DFT results

Within r2SCAN, BaOPbSb₂Sr₂ (#107) (remark: doubtful: the cell and its end members may not have kept one structure) is found to have a mixing energy relative to BaSr₃Sb₂O and BaPb₃Sb₂O in the I4mm structure of -35.15 meV atom⁻¹.